{"compound": "Ti4GaB6", "space_group": "P-6m2", "method": "the RPA on formation and cohesion (on r2SCAN's orbitals)", "remark": "from hcp Ti", "RPA-calculated E_form [eV atom⁻¹]": -0.94}
{"compound": "Zn3TeO6", "space_group": "C2/c", "method": "the RPA on formation and cohesion (on r2SCAN's orbitals)", "RPA-calculated E_form [eV atom⁻¹]": -1.56, "cohesive energy E_coh from ACFDT-RPA [eV atom⁻¹]": 3.58}
{"compound": "SrHfF6", "space_group": "Fm-3m", "method": "the RPA on formation and cohesion (on r2SCAN's orbitals)", "RPA-calculated E_form [eV atom⁻¹]": -4.03, "cohesive energy E_coh from ACFDT-RPA [eV atom⁻¹]": 5.56}
{"compound": "CoAl2", "space_group": "Fddd", "method": "the RPA on formation and cohesion (on r2SCAN's orbitals)", "remark": "from ferromagnetic hcp Co", "RPA-calculated E_form [eV atom⁻¹]": -0.38}
{"compound": "zinc-blende InBi", "method": "the RPA on formation and cohesion (on r2SCAN's orbitals)", "RPA-calculated E_form [eV atom⁻¹]": 0.01, "cohesive energy E_coh from ACFDT-RPA [eV atom⁻¹]": 2.49}
{"compound": "MoCrC2", "space_group": "Pmm2", "method": "the RPA on formation and cohesion (on r2SCAN's orbitals)", "RPA-calculated E_form [eV atom⁻¹]": -0.04, "cohesive energy E_coh from ACFDT-RPA [eV atom⁻¹]": 6.08}
{"compound": "InCrF6", "space_group": "R-3", "method": "the RPA on formation and cohesion (on r2SCAN's orbitals)", "remark": "from fcc In", "RPA-calculated E_form [eV atom⁻¹]": -2.79}
{"compound": "Sr3Zr2O7", "space_group": "I4/mmm", "method": "the RPA on formation and cohesion (on r2SCAN's orbitals)", "remark": "from hcp Zr", "RPA-calculated E_form [eV atom⁻¹]": -3.45}
{"compound": "CaI2", "space_group": "Pbcn", "method": "the RPA on formation and cohesion (on r2SCAN's orbitals)", "RPA-calculated E_form [eV atom⁻¹]": -1.83, "cohesive energy E_coh from ACFDT-RPA [eV atom⁻¹]": 3.14, "observed": "CaI2 (P-3m1): formation enthalpy = -535.1 kJ/mol (298 K), cohesive energy = 221.3 kcal/mol"}
{"compound": "Ti3SiC2", "space_group": "P6_3/mmc", "method": "the RPA on formation and cohesion (on r2SCAN's orbitals)", "remark": "from hcp Ti", "RPA-calculated E_form [eV atom⁻¹]": -0.86}
{"compound": "Cs2SiSb2", "space_group": "Ibam", "method": "the RPA on formation and cohesion (on r2SCAN's orbitals)", "RPA-calculated E_form [eV atom⁻¹]": -0.43}
{"compound": "SrCa(CO3)2", "space_group": "R-3", "method": "the RPA on formation and cohesion (on r2SCAN's orbitals)", "RPA-calculated E_form [eV atom⁻¹]": -2.43, "cohesive energy E_coh from ACFDT-RPA [eV atom⁻¹]": 5.63}
{"compound": "antiperovskite La3AlN", "space_group": "Pm-3m", "method": "the RPA on formation and cohesion (on r2SCAN's orbitals)", "RPA-calculated E_form [eV atom⁻¹]": -0.76}
{"compound": "chalcopyrite CuBS2", "method": "the RPA on formation and cohesion (on r2SCAN's orbitals)", "RPA-calculated E_form [eV atom⁻¹]": -0.49, "cohesive energy E_coh from ACFDT-RPA [eV atom⁻¹]": 4.07}
{"compound": "L21 ScPd2Al", "method": "the RPA on formation and cohesion (on r2SCAN's orbitals)", "RPA-calculated E_form [eV atom⁻¹]": -0.97, "cohesive energy E_coh from ACFDT-RPA [eV atom⁻¹]": 4.55}
{"compound": "SrPdIn4", "space_group": "Cmcm", "method": "the RPA on formation and cohesion (on r2SCAN's orbitals)", "remark": "from fcc In", "RPA-calculated E_form [eV atom⁻¹]": -0.50}